Relaxed structures from a DFT study of Be on Ga's site next to Mn on Ga's site in GaN (P63mc)

They can include metastable forms and reference structures, such as a clean host or a free molecule. Learned potentials proposed many of the starting structures, and made any amorphous part.

A periodic cell (BeGa148MnN150, charge +1, net moment 2 μB), relaxed in HSE06:
300
Lattice="15.9242 0 0 -7.9621 13.7908 0 0 0 15.534" pbc="T T T"
N 9.557 1.839 1.95
N 12.775 1.834 1.949
N -1.571 4.567 1.949
N 1.591 4.597 1.945
N -3.183 7.352 1.95
N -0.001 7.353 1.949
N 3.185 7.352 1.949
N 4.78 10.114 1.949
N 3.186 12.873 1.949
N 6.369 12.872 1.945
N 3.071 1.782 1.99
N 6.342 1.837 1.952
N 4.764 4.577 1.952
N 7.959 4.594 1.952
N 11.154 4.592 1.952
N 6.37 7.354 1.951
N 9.556 7.359 1.952
N -4.79 10.137 1.952
N -1.596 10.114 1.95
N 1.591 10.114 1.951
N 7.973 10.134 1.952
N -3.187 12.872 1.951
N -0.002 12.873 1.95
N -6.378 12.998 1.99
N 0.142 1.757 2.085
Mn 1.557 0.939 2.587
Ga 4.784 0.895 2.6
Ga 7.962 0.919 2.584
Ga 11.155 0.92 2.58
Ga 14.321 0.885 2.601
Ga 0.024 3.704 2.601
Ga 3.166 3.706 2.6
Ga 6.37 3.678 2.591
Ga 9.557 3.678 2.586
Ga 12.746 3.674 2.586
Ga -1.589 6.428 2.58
Ga 1.592 6.445 2.582
Ga 4.775 6.436 2.585
Ga 7.964 6.434 2.587
Ga 11.148 6.433 2.586
Ga -3.185 9.194 2.584
Ga -0.001 9.193 2.585
Ga 3.184 9.194 2.583
Ga 6.368 9.195 2.585
Ga 9.554 9.193 2.591
Ga -1.583 11.947 2.588
Ga 4.768 11.947 2.582
Ga -4.753 11.958 2.6
Ga 1.593 11.953 2.585
Ga 7.928 11.953 2.6
N 1.602 0.914 4.425
N 4.779 0.917 4.538
N 7.961 0.919 4.536
N 11.149 0.919 4.534
N 14.329 0.914 4.544
N 0.003 3.683 4.544
N 3.183 3.68 4.539
N 6.369 3.677 4.541
N 9.555 3.677 4.539
N 12.741 3.676 4.538
N -1.592 6.434 4.534
N 1.593 6.435 4.536
N 4.776 6.435 4.537
N 7.962 6.436 4.54
N 11.147 6.435 4.539
N -3.186 9.194 4.536
N -0.001 9.194 4.539
N 3.185 9.194 4.537
N 6.37 9.195 4.537
N 9.554 9.195 4.541
N -4.775 11.952 4.538
N -1.593 11.952 4.54
N 1.592 11.952 4.539
N 4.778 11.952 4.536
N 7.959 11.952 4.539
Ga 6.38 1.842 5.181
Ga 9.556 1.839 5.175
Ga 12.729 1.843 5.18
Ga -0.028 1.855 5.165
Ga 3.216 1.856 5.169
Ga -1.601 4.604 5.18
Ga 1.593 4.609 5.188
Ga 4.785 4.604 5.181
Ga 7.965 4.598 5.178
Ga 11.146 4.597 5.177
Ga -3.185 7.354 5.175
Ga -0.001 7.356 5.176
Ga 3.185 7.358 5.177
Ga 6.37 7.354 5.177
Ga 9.555 7.352 5.178
Ga -4.775 10.102 5.181
Ga -1.591 10.111 5.178
Ga 1.592 10.113 5.176
Ga 4.775 10.112 5.177
Ga 7.96 10.102 5.181
Ga -6.37 12.835 5.169
Ga -3.177 12.866 5.187
Ga 0.002 12.871 5.178
Ga 3.183 12.871 5.176
Ga 6.36 12.865 5.188
N 0.009 1.834 7.105
N 3.178 1.835 7.107
N 6.367 1.838 7.129
N 9.554 1.838 7.128
N 12.74 1.839 7.127
N -1.593 4.596 7.127
N 1.594 4.598 7.13
N 4.776 4.595 7.13
N 7.961 4.596 7.13
N 11.147 4.596 7.129
N -3.184 7.355 7.128
N 0 7.354 7.128
N 3.184 7.355 7.129
N 6.369 7.355 7.129
N 9.555 7.356 7.13
N -4.778 10.115 7.129
N -1.594 10.114 7.13
N 1.592 10.113 7.129
N 4.777 10.113 7.129
N 7.963 10.115 7.13
N -6.37 12.879 7.107
N -3.185 12.871 7.131
N -0.001 12.872 7.13
N 3.185 12.872 7.128
N 6.369 12.869 7.13
Ga 1.593 0.919 7.765
Ga 4.779 0.918 7.767
Ga 7.963 0.919 7.769
Ga 11.146 0.919 7.769
Ga 14.329 0.917 7.76
Ga 0 3.681 7.76
Ga 3.184 3.68 7.766
Ga 6.371 3.678 7.77
Ga 9.555 3.677 7.768
Ga 12.738 3.678 7.77
Ga -1.593 6.436 7.769
Ga 1.592 6.44 7.771
Ga 4.777 6.437 7.769
Ga 7.962 6.436 7.768
Ga 11.148 6.435 7.768
Ga -3.184 9.193 7.77
Ga 0 9.194 7.767
Ga 3.184 9.194 7.768
Ga 6.368 9.193 7.769
Ga 9.555 9.192 7.77
Ga -4.776 11.951 7.767
Ga -1.59 11.95 7.771
Ga 1.593 11.952 7.767
Ga 4.773 11.95 7.771
Ga 7.959 11.951 7.766
N 1.593 0.919 9.708
N 4.774 0.92 9.717
N 7.961 0.92 9.722
N 11.148 0.92 9.721
N 14.332 0.919 9.706
N 0 3.677 9.706
N 3.183 3.675 9.716
N 6.368 3.676 9.721
N 9.555 3.677 9.72
N 12.741 3.676 9.721
N -1.593 6.434 9.721
N 1.592 6.434 9.722
N 4.776 6.435 9.721
N 7.962 6.436 9.72
N 11.148 6.436 9.72
N -3.187 9.194 9.722
N -0.001 9.193 9.72
N 3.185 9.194 9.721
N 6.37 9.195 9.721
N 9.555 9.195 9.721
N -4.78 11.954 9.717
N -1.595 11.953 9.722
N 1.592 11.953 9.72
N 4.778 11.953 9.722
N 7.963 11.955 9.716
Ga -0.004 1.841 10.341
Ga 3.182 1.839 10.356
Ga 6.368 1.838 10.358
Ga 9.556 1.839 10.359
Ga 12.742 1.837 10.358
Ga -1.59 4.595 10.358
Ga 1.588 4.594 10.357
Ga 4.776 4.597 10.356
Ga 7.963 4.597 10.356
Ga 11.148 4.596 10.356
Ga -3.184 7.354 10.359
Ga -0.001 7.355 10.358
Ga 3.183 7.355 10.358
Ga 6.369 7.355 10.357
Ga 9.555 7.354 10.356
Ga -4.778 10.114 10.358
Ga -1.593 10.112 10.358
Ga 1.592 10.113 10.356
Ga 4.776 10.114 10.358
Ga 7.961 10.114 10.356
Ga -6.371 12.873 10.356
Ga -3.187 12.872 10.358
Ga 0 12.872 10.358
Ga 3.184 12.872 10.358
Ga 6.37 12.876 10.357
N -0.003 1.841 12.276
N 3.179 1.839 12.308
N 6.364 1.836 12.315
N 9.556 1.837 12.313
N 12.747 1.836 12.312
N -1.586 4.591 12.312
N 1.587 4.59 12.313
N 4.774 4.595 12.311
N 7.961 4.596 12.31
N 11.148 4.596 12.308
N -3.183 7.354 12.313
N -0.001 7.353 12.311
N 3.182 7.353 12.312
N 6.369 7.355 12.31
N 9.555 7.356 12.31
N -4.778 10.119 12.315
N -1.594 10.114 12.311
N 1.591 10.114 12.31
N 4.777 10.116 12.312
N 7.961 10.117 12.311
N -6.373 12.876 12.308
N -3.19 12.874 12.315
N -0.001 12.872 12.311
N 3.185 12.873 12.311
N 6.373 12.879 12.313
Ga 1.573 0.93 12.933
Ga 4.768 0.922 12.947
Ga 7.962 0.92 12.946
Ga 11.155 0.921 12.948
Ga 3.182 3.678 12.942
Ga 6.369 3.678 12.943
Ga 9.556 3.678 12.944
Ga 12.741 3.676 12.943
Ga -1.59 6.428 12.948
Ga 1.589 6.43 12.945
Ga 4.776 6.436 12.944
Ga 7.962 6.435 12.944
Ga 11.147 6.434 12.944
Ga -3.185 9.193 12.946
Ga 0 9.192 12.944
Ga 3.184 9.194 12.945
Ga 6.369 9.195 12.944
Ga 9.553 9.194 12.943
Ga -4.785 11.958 12.947
Ga -1.593 11.952 12.943
Ga 1.593 11.953 12.944
Ga 4.78 11.958 12.945
Ga 7.96 11.954 12.942
Ga 14.347 0.929 12.961
Ga -0.001 3.659 12.961
N 4.737 0.93 14.916
N 7.957 0.924 14.903
N 11.176 0.927 14.904
N 1.478 0.985 14.885
N 14.451 0.984 14.92
N 0.003 3.542 14.92
N 3.181 3.67 14.907
N 6.366 3.678 14.899
N 9.556 3.678 14.898
N 12.742 3.676 14.895
N -1.585 6.406 14.904
N 1.584 6.408 14.901
N 4.776 6.431 14.9
N 7.962 6.436 14.898
N 11.147 6.434 14.898
N -3.191 9.196 14.903
N -0.002 9.19 14.899
N 3.187 9.193 14.899
N 6.372 9.197 14.9
N 9.553 9.196 14.899
N -4.807 11.981 14.916
N -1.601 11.957 14.899
N 1.595 11.955 14.899
N 4.797 11.972 14.901
N 7.967 11.959 14.907
Be 0.006 1.835 15.207
Ga 3.099 1.831 15.483
Ga 6.355 1.841 15.526
Ga 9.568 1.839 15.527
Ga 12.807 1.839 15.515
Ga -1.559 4.538 15.515
Ga 1.555 4.547 15.514
Ga 4.772 4.592 15.527
Ga 7.964 4.595 15.529
Ga 11.155 4.592 15.529
Ga -3.179 7.343 15.527
Ga -0.001 7.344 15.527
Ga 3.177 7.345 15.527
Ga 6.369 7.355 15.528
Ga 9.556 7.354 15.529
Ga -4.787 10.125 15.526
Ga -1.594 10.112 15.529
Ga 1.593 10.113 15.53
Ga 4.782 10.125 15.527
Ga 7.963 10.12 15.527
Ga -6.406 12.95 15.483
Ga -3.193 12.876 15.527
Ga 0 12.873 15.529
Ga 3.193 12.878 15.527
Ga 6.394 12.928 15.514

A periodic cell (BeGa148MnN150, net moment 3 μB), relaxed in HSE06:
300
Lattice="15.9242 0 0 -7.9621 13.7908 0 0 0 15.534" pbc="T T T"
Ga -0.001 1.839 0
Ga 3.189 1.84 0
Ga 6.376 1.843 0.002
Ga 12.736 1.839 0.002
Ga 9.557 1.871 0.045
Ga -1.605 4.593 0.008
Ga 1.592 4.596 0.002
Ga 4.789 4.596 0.005
Ga 7.991 4.584 0.045
Ga 11.124 4.585 0.035
Ga -3.195 7.348 0.007
Ga 6.375 7.348 0.003
Ga -0.005 7.353 0.001
Ga 3.185 7.354 0
Ga 9.552 7.353 0.001
Ga -4.779 10.113 -0.001
Ga -1.594 10.115 0.002
Ga 1.591 10.115 0
Ga 4.776 10.113 0.001
Ga -6.369 12.872 0
Ga -3.182 12.875 0
Ga 0.004 12.883 0.005
Ga 3.181 12.88 0.003
Ga 6.368 12.872 -0.001
N -0.001 1.837 1.953
N 3.189 1.839 1.953
N 6.375 1.842 1.952
N 12.741 1.836 1.955
N 9.563 1.97 1.996
N 8.08 4.54 1.996
N 11.05 4.543 1.983
N -1.624 4.585 1.969
N 1.59 4.592 1.957
N 4.805 4.591 1.959
N -3.211 7.337 1.967
N -0.011 7.349 1.956
N 6.383 7.34 1.955
N 3.184 7.351 1.954
N 9.551 7.36 1.954
N -4.78 10.115 1.953
N -1.598 10.116 1.956
N 1.588 10.115 1.954
N 4.776 10.113 1.954
N 7.96 10.114 1.951
N -6.369 12.873 1.953
N -3.183 12.876 1.953
N 0.008 12.899 1.958
N 3.178 12.892 1.955
N 6.368 12.871 1.951
Be 9.577 3.691 2.467
Ga 1.596 0.922 2.586
Ga 4.789 0.927 2.586
Ga 14.328 0.919 2.585
Ga 8.001 0.977 2.578
Ga 11.115 0.964 2.578
Ga -0.013 3.675 2.585
Ga 3.2 3.679 2.585
Ga 6.439 3.683 2.578
Ga 12.671 3.671 2.573
Ga -1.608 6.428 2.587
Ga 1.589 6.433 2.587
Ga 4.785 6.431 2.585
Ga 7.985 6.387 2.578
Ga 11.107 6.385 2.574
Ga -3.194 9.187 2.585
Ga -0.005 9.193 2.586
Ga 3.183 9.193 2.587
Ga 6.372 9.184 2.584
Ga 9.551 9.193 2.585
Ga -4.774 11.955 2.586
Ga -1.584 11.966 2.585
Ga 1.591 11.962 2.585
Ga 4.769 11.96 2.584
Ga 7.961 11.952 2.585
N 1.597 0.922 4.542
N 4.787 0.926 4.542
N 7.98 0.939 4.54
N 11.152 0.905 4.538
N 14.341 0.908 4.54
N -0.012 3.675 4.542
N 3.19 3.679 4.541
N 6.397 3.684 4.54
N 9.632 3.718 4.523
N -1.611 6.426 4.543
N 1.583 6.433 4.541
N 4.772 6.436 4.54
N 7.954 6.448 4.537
N -3.193 9.19 4.541
N -0.007 9.189 4.541
N 3.179 9.191 4.541
N 6.366 9.196 4.54
N 9.548 9.211 4.54
N 1.589 11.948 4.54
N 4.776 11.948 4.54
N -4.773 11.957 4.541
N -1.589 11.957 4.54
N 7.964 11.955 4.54
N 12.7 3.637 4.571
N 11.095 6.431 4.566
Mn 11.123 4.583 5.131
Ga 0.002 1.833 5.177
Ga 3.191 1.84 5.175
Ga 6.382 1.846 5.172
Ga 9.582 1.848 5.152
Ga 12.743 1.795 5.179
Ga -1.601 4.592 5.178
Ga 1.592 4.595 5.173
Ga 4.79 4.597 5.169
Ga 7.986 4.617 5.152
Ga -3.195 7.355 5.176
Ga -0.009 7.351 5.175
Ga 3.179 7.352 5.175
Ga 6.361 7.358 5.171
Ga 9.522 7.383 5.177
Ga -4.781 10.12 5.176
Ga -1.595 10.116 5.173
Ga 1.587 10.11 5.175
Ga 4.773 10.111 5.174
Ga 7.954 10.12 5.176
Ga -6.368 12.874 5.176
Ga -3.181 12.878 5.175
Ga 0.006 12.883 5.17
Ga 3.182 12.862 5.172
Ga 6.371 12.863 5.176
N 11.158 4.601 7.017
N 0.001 1.837 7.131
N 3.187 1.84 7.13
N 6.373 1.841 7.127
N 9.561 1.839 7.114
N 12.743 1.824 7.129
N -1.591 4.595 7.126
N 1.592 4.595 7.128
N 4.78 4.598 7.125
N 7.967 4.603 7.114
N -3.186 7.359 7.125
N -0.005 7.353 7.129
N 3.181 7.353 7.13
N 6.365 7.357 7.127
N 9.544 7.366 7.128
N -4.779 10.116 7.13
N -1.594 10.115 7.128
N 1.589 10.111 7.13
N 4.774 10.111 7.129
N 7.958 10.115 7.13
N -6.37 12.872 7.13
N -3.183 12.874 7.13
N 0.002 12.874 7.125
N 3.184 12.867 7.128
N 6.369 12.867 7.131
Ga 9.539 3.667 7.738
Ga 12.756 3.658 7.74
Ga 11.139 6.46 7.738
Ga 1.596 0.92 7.767
Ga 4.781 0.922 7.766
Ga 7.964 0.92 7.758
Ga 11.146 0.911 7.763
Ga 14.338 0.911 7.77
Ga 0.005 3.674 7.766
Ga 3.188 3.679 7.764
Ga 6.372 3.68 7.757
Ga -1.594 6.436 7.766
Ga 1.59 6.435 7.766
Ga 4.775 6.436 7.765
Ga 7.955 6.439 7.762
Ga -3.186 9.201 7.766
Ga -0.003 9.193 7.766
Ga 3.182 9.192 7.766
Ga 6.366 9.194 7.766
Ga 9.55 9.204 7.769
Ga 4.775 11.949 7.767
Ga -4.776 11.956 7.766
Ga -1.59 11.955 7.764
Ga 1.591 11.95 7.765
Ga 7.962 11.953 7.768
N 1.594 0.921 9.72
N 4.78 0.922 9.72
N 7.965 0.922 9.712
N 11.147 0.918 9.714
N 14.332 0.92 9.722
N -0.002 3.678 9.718
N 3.186 3.679 9.719
N 6.373 3.679 9.711
N 9.564 3.683 9.687
N 12.732 3.679 9.691
N -1.596 6.434 9.717
N 1.59 6.435 9.719
N 4.777 6.435 9.719
N 7.961 6.437 9.713
N 11.145 6.428 9.689
N -3.186 9.193 9.718
N -0.002 9.193 9.719
N 3.183 9.193 9.72
N 6.369 9.194 9.72
N 9.555 9.194 9.721
N -4.776 11.953 9.72
N -1.591 11.953 9.719
N 1.591 11.952 9.719
N 4.776 11.952 9.72
N 7.962 11.953 9.721
Ga 9.557 1.84 10.346
Ga 7.964 4.599 10.345
Ga 11.148 4.598 10.348
Ga 0.001 1.839 10.358
Ga 3.187 1.84 10.356
Ga 6.374 1.842 10.356
Ga 12.736 1.839 10.351
Ga -1.596 4.596 10.351
Ga 1.593 4.597 10.357
Ga 4.781 4.597 10.356
Ga -3.188 7.353 10.35
Ga -0.002 7.354 10.357
Ga 3.184 7.354 10.356
Ga 6.369 7.355 10.357
Ga 9.553 7.353 10.35
Ga -4.777 10.115 10.357
Ga -1.593 10.114 10.357
Ga 1.591 10.113 10.356
Ga 4.776 10.113 10.357
Ga 7.96 10.113 10.358
Ga -6.369 12.872 10.357
Ga -3.183 12.874 10.356
Ga 0.001 12.875 10.357
Ga 3.184 12.871 10.358
Ga 6.368 12.87 10.358
N 0 1.84 12.31
N 3.186 1.84 12.309
N 6.375 1.842 12.31
N 9.556 1.843 12.295
N 12.736 1.843 12.305
N -1.598 4.595 12.305
N 1.592 4.596 12.311
N 4.782 4.596 12.31
N 7.966 4.597 12.294
N 11.148 4.598 12.294
N -3.19 7.352 12.304
N -0.004 7.353 12.31
N 3.184 7.354 12.31
N 6.372 7.353 12.31
N 9.556 7.351 12.304
N -4.777 10.113 12.31
N -1.594 10.114 12.31
N 1.59 10.114 12.31
N 4.776 10.113 12.31
N 7.961 10.113 12.31
N -6.369 12.872 12.309
N -3.183 12.873 12.309
N 0.001 12.877 12.31
N 3.184 12.875 12.311
N 6.368 12.872 12.31
Ga 1.594 0.921 12.946
Ga 4.782 0.923 12.945
Ga 14.329 0.921 12.944
Ga -0.003 3.679 12.947
Ga 3.188 3.679 12.948
Ga 9.555 3.678 12.941
Ga -1.598 6.433 12.946
Ga 1.591 6.435 12.947
Ga 4.778 6.435 12.947
Ga -3.186 9.191 12.947
Ga -0.002 9.194 12.947
Ga 3.183 9.193 12.946
Ga 6.369 9.192 12.947
Ga 9.554 9.191 12.943
Ga -4.776 11.954 12.946
Ga -1.59 11.955 12.948
Ga 1.591 11.954 12.947
Ga 4.775 11.953 12.947
Ga 7.962 11.952 12.946
Ga 7.97 0.927 12.953
Ga 11.141 0.925 12.951
Ga 6.379 3.681 12.952
Ga 12.732 3.679 12.952
Ga 7.964 6.428 12.95
Ga 11.145 6.43 12.951
N 1.593 0.922 14.899
N 4.781 0.923 14.897
N 7.974 0.93 14.906
N 11.139 0.928 14.905
N 14.33 0.921 14.897
N -0.006 3.68 14.903
N 3.189 3.68 14.902
N 6.385 3.684 14.906
N 9.557 3.68 14.875
N 12.729 3.68 14.904
N -1.599 6.433 14.902
N 1.59 6.435 14.9
N 4.777 6.435 14.899
N 7.965 6.425 14.904
N 11.143 6.427 14.903
N -3.186 9.189 14.902
N -0.002 9.193 14.9
N 3.183 9.193 14.899
N 6.369 9.191 14.9
N 9.554 9.193 14.896
N -4.776 11.953 14.898
N -1.589 11.955 14.901
N 1.591 11.953 14.899
N 4.774 11.953 14.9
N 7.962 11.953 14.898
Ga 7.961 10.112 15.532

A periodic cell (BeGa148MnN150, net moment 3 μB), relaxed in HSE06:
300
Lattice="15.9242 0 0 -7.9621 13.7908 0 0 0 15.534" pbc="T T T"
Ga 3.187 1.839 -0.001
Ga 6.373 1.841 0.001
Ga 9.553 1.87 0.044
Ga 1.592 4.596 0.001
Ga 4.787 4.594 0.004
Ga 7.988 4.58 0.044
Ga 11.116 4.58 0.019
Ga 6.374 7.347 0.002
Ga -0.002 7.354 -0.001
Ga 3.186 7.354 -0.001
Ga -1.594 10.114 0.001
Ga 1.591 10.116 -0.001
Ga 4.776 10.113 0
Ga 7.961 10.111 -0.001
Ga -6.37 12.871 -0.001
Ga -3.184 12.873 -0.001
Ga 0.002 12.882 0.004
Ga 3.18 12.88 0.002
Ga 6.367 12.872 -0.001
N -0.003 1.838 1.953
N 3.185 1.838 1.952
N 6.369 1.839 1.951
N 12.738 1.84 1.951
N 9.556 1.959 1.988
N 8.067 4.539 1.988
N 11.042 4.537 1.956
N -1.62 4.589 1.958
N 1.589 4.593 1.957
N 4.799 4.59 1.958
N -3.206 7.335 1.958
N 6.384 7.34 1.955
N -0.007 7.352 1.954
N 3.186 7.352 1.953
N 9.554 7.354 1.951
N -4.78 10.112 1.953
N -1.598 10.113 1.957
N 1.59 10.116 1.953
N 4.778 10.114 1.954
N 7.963 10.111 1.954
N -6.371 12.871 1.953
N -3.186 12.873 1.952
N 0.004 12.895 1.958
N 3.178 12.892 1.955
N 6.368 12.874 1.954
Be 9.564 3.683 2.518
Ga 12.664 3.684 2.537
Ga 11.115 6.368 2.537
Ga 1.592 0.921 2.585
Ga 4.785 0.924 2.584
Ga 14.323 0.925 2.581
Ga 7.997 0.974 2.573
Ga 11.11 0.968 2.571
Ga -0.016 3.677 2.581
Ga 3.197 3.677 2.583
Ga 6.434 3.681 2.573
Ga -1.603 6.43 2.579
Ga 1.591 6.434 2.585
Ga 4.785 6.429 2.583
Ga 7.985 6.38 2.571
Ga -3.194 9.181 2.581
Ga -0.003 9.194 2.585
Ga 3.184 9.194 2.586
Ga 6.373 9.182 2.583
Ga 9.554 9.184 2.581
Ga -4.776 11.952 2.585
Ga -1.587 11.963 2.583
Ga 1.591 11.963 2.583
Ga 4.769 11.961 2.583
Ga 7.96 11.951 2.585
N 9.631 3.722 4.412
N 1.589 0.922 4.541
N 4.78 0.921 4.54
N 7.975 0.941 4.537
N 11.146 0.919 4.535
N 14.32 0.935 4.54
N -0.025 3.679 4.54
N 3.186 3.678 4.54
N 6.394 3.679 4.537
N 12.661 3.713 4.528
N -1.597 6.433 4.538
N 1.589 6.434 4.54
N 4.777 6.434 4.539
N 7.961 6.436 4.535
N 11.139 6.351 4.529
N -3.196 9.172 4.54
N -0.004 9.192 4.54
N 3.183 9.193 4.54
N 6.37 9.192 4.539
N 9.562 9.176 4.54
N -4.778 11.948 4.541
N -1.592 11.953 4.54
N 1.59 11.953 4.539
N 4.776 11.954 4.539
N 7.961 11.952 4.541
Ga 9.571 1.859 5.146
Ga 7.988 4.602 5.146
Mn 11.105 4.573 5.12
Ga -0.003 1.839 5.178
Ga 3.186 1.839 5.175
Ga 6.374 1.842 5.171
Ga 12.72 1.824 5.182
Ga -1.601 4.612 5.184
Ga 1.589 4.596 5.173
Ga 4.788 4.595 5.169
Ga -3.177 7.341 5.184
Ga 9.532 7.346 5.182
Ga 0.001 7.356 5.176
Ga 3.185 7.353 5.174
Ga 6.367 7.353 5.17
Ga -4.779 10.111 5.178
Ga -1.595 10.111 5.173
Ga 1.59 10.115 5.174
Ga 4.777 10.113 5.173
Ga 7.961 10.109 5.174
Ga -6.37 12.872 5.176
Ga -3.185 12.873 5.175
Ga 0.004 12.882 5.169
Ga 3.181 12.871 5.17
Ga 6.365 12.873 5.174
N -0.002 1.839 7.13
N 3.184 1.839 7.128
N 6.369 1.839 7.124
N 9.557 1.849 7.107
N 12.738 1.842 7.126
N -1.598 4.596 7.128
N 1.59 4.596 7.126
N 4.779 4.596 7.123
N 7.972 4.594 7.107
N 11.147 4.598 7.117
N -3.189 7.351 7.128
N -0.004 7.353 7.129
N 3.184 7.354 7.128
N 6.37 7.354 7.125
N 9.557 7.353 7.126
N -4.778 10.112 7.13
N -1.595 10.112 7.126
N 1.591 10.113 7.128
N 4.777 10.113 7.127
N 7.962 10.112 7.127
N -6.37 12.871 7.129
N -3.186 12.872 7.128
N 0 12.874 7.123
N 3.184 12.873 7.125
N 6.368 12.873 7.127
Ga 1.593 0.92 7.766
Ga 4.779 0.921 7.765
Ga 7.964 0.924 7.754
Ga 11.142 0.921 7.76
Ga 14.331 0.919 7.767
Ga 0 3.676 7.767
Ga 3.187 3.678 7.762
Ga 6.374 3.678 7.754
Ga 9.553 3.677 7.767
Ga 12.735 3.678 7.77
Ga -1.593 6.436 7.771
Ga 1.592 6.435 7.765
Ga 4.777 6.434 7.763
Ga 7.96 6.431 7.76
Ga 11.144 6.433 7.77
Ga -3.186 9.195 7.767
Ga -0.001 9.194 7.765
Ga 3.184 9.194 7.764
Ga 6.368 9.192 7.764
Ga 9.554 9.194 7.767
Ga -4.777 11.953 7.766
Ga -1.592 11.954 7.762
Ga 1.591 11.953 7.763
Ga 4.775 11.952 7.764
Ga 7.961 11.952 7.764
N 1.592 0.92 9.719
N 4.778 0.92 9.718
N 7.963 0.921 9.708
N 11.146 0.92 9.711
N 14.33 0.92 9.719
N -0.002 3.678 9.718
N 3.185 3.678 9.716
N 6.371 3.678 9.708
N 9.553 3.677 9.715
N 12.74 3.676 9.719
N -1.594 6.435 9.72
N 1.591 6.435 9.718
N 4.777 6.435 9.717
N 7.962 6.435 9.711
N 11.146 6.437 9.719
N -3.185 9.193 9.718
N -0.001 9.194 9.718
N 3.184 9.194 9.718
N 6.369 9.193 9.717
N 9.553 9.193 9.719
N -4.778 11.952 9.719
N -1.592 11.952 9.716
N 1.591 11.953 9.717
N 4.776 11.952 9.717
N 7.961 11.952 9.717
Ga -0.001 1.839 10.356
Ga 3.185 1.84 10.355
Ga 6.372 1.841 10.353
Ga 9.553 1.837 10.352
Ga 12.736 1.837 10.358
Ga -1.594 4.596 10.359
Ga 1.593 4.596 10.356
Ga 4.78 4.596 10.354
Ga 7.959 4.597 10.352
Ga 11.146 4.597 10.353
Ga -3.187 7.355 10.359
Ga 0 7.355 10.357
Ga 3.185 7.355 10.355
Ga 6.37 7.354 10.355
Ga 9.551 7.354 10.358
Ga -4.778 10.113 10.356
Ga -1.593 10.115 10.356
Ga 1.592 10.114 10.355
Ga 4.776 10.113 10.355
Ga 7.96 10.113 10.355
Ga -6.371 12.871 10.355
Ga -3.184 12.872 10.355
Ga 0 12.875 10.354
Ga 3.183 12.873 10.355
Ga 6.368 12.871 10.355
N -0.002 1.839 12.309
N 3.185 1.839 12.308
N 6.372 1.841 12.307
N 9.553 1.837 12.298
N 12.735 1.838 12.31
N -1.595 4.596 12.311
N 1.592 4.596 12.309
N 4.779 4.595 12.308
N 7.96 4.598 12.298
N 11.146 4.597 12.3
N -3.187 7.354 12.311
N -0.001 7.355 12.309
N 3.184 7.354 12.308
N 6.371 7.353 12.308
N 9.552 7.353 12.31
N -4.778 10.112 12.309
N -1.594 10.114 12.309
N 1.591 10.114 12.308
N 4.777 10.113 12.309
N 7.961 10.113 12.308
N -6.371 12.871 12.308
N -3.185 12.872 12.308
N -0.001 12.875 12.308
N 3.183 12.874 12.308
N 6.368 12.871 12.308
Ga 1.592 0.92 12.944
Ga 4.78 0.921 12.943
Ga 14.329 0.92 12.944
Ga -0.002 3.678 12.947
Ga 3.187 3.678 12.946
Ga 9.551 3.676 12.936
Ga 12.732 3.678 12.948
Ga -1.594 6.435 12.946
Ga 1.592 6.435 12.945
Ga 4.778 6.434 12.945
Ga 11.144 6.43 12.948
Ga -3.186 9.193 12.947
Ga -0.001 9.195 12.945
Ga 3.184 9.194 12.945
Ga 6.369 9.191 12.946
Ga 9.553 9.192 12.944
Ga -4.777 11.952 12.944
Ga -1.591 11.954 12.946
Ga 1.591 11.954 12.945
Ga 4.774 11.953 12.946
Ga 7.961 11.952 12.945
Ga 7.966 0.924 12.953
Ga 11.139 0.923 12.953
Ga 6.375 3.68 12.953
Ga 7.961 6.428 12.953
N 1.592 0.92 14.898
N 4.778 0.92 14.896
N 7.97 0.927 14.904
N 11.137 0.927 14.904
N 14.33 0.919 14.897
N -0.004 3.679 14.901
N 3.187 3.679 14.9
N 6.38 3.681 14.904
N 9.549 3.675 14.867
N 12.73 3.679 14.9
N -1.595 6.435 14.9
N 1.591 6.435 14.899
N 4.777 6.434 14.898
N 7.963 6.424 14.904
N 11.143 6.427 14.9
N -3.186 9.191 14.901
N -0.002 9.194 14.899
N 3.183 9.193 14.898
N 6.369 9.19 14.9
N 9.553 9.193 14.897
N -4.778 11.952 14.898
N -1.59 11.954 14.9
N 1.591 11.953 14.898
N 4.773 11.954 14.9
N 7.96 11.951 14.899
Ga -0.002 1.838 15.532
Ga 12.734 1.839 15.53
Ga -1.604 4.594 15.532
Ga -3.193 7.348 15.532
Ga 9.551 7.351 15.53
Ga -4.779 10.112 15.532
